Q: What does DD-PBE0 on HSE06 geometries give for B on C's site next to O on C's site in C (Fd-3m) (charge 0, spin 1/2, about Cs symmetry, nucleus: C with 4 C at 1.53 to 1.55 Å, 2.33 Å from the atom with the most spin)?
A: The isotropic ¹³C hyperfine coupling constant is 37.5 MHz, the axial component b of the carbon-13 hyperfine tensor (A∥ = a + 2b) is 4.25 MHz and the net unpaired spin inside the atomic Voronoi polyhedron is 0.036 electrons.

Task: estimate the HSE result for Mg on Si's site next to Ti on Si's site in 4H-SiC (P63mc) (4H polytype, charge 0, spin 1, on the quasi-cubic site of Si and the quasi-cubic site of Si, about C1 symmetry, nucleus: C with 3 Si at 1.84 to 1.87 Å and 1 Mg at 2.14 Å, 3.5 Å from the atom with the most spin) (remark: the ground state is unsure).
Answer: isotropic ¹³C hyperfine coupling constant 19.2 MHz, axial component b of the carbon-13 hyperfine tensor (A∥ = a + 2b) 22.1 MHz, net unpaired spin inside the atomic Voronoi polyhedron 0.468 electrons, l = 0 projected spin population in the atom's PAW sphere 0.014 electrons and p-orbital spin population in the atom's PAW sphere 0.252 electrons